DFT results

[PET-OMAD-S+D3(BJ) (machine-learned potential)] WSTe in Cm, free-standing 2D crystal, 2 layers thick: cleavage energy = 0.87 J/m²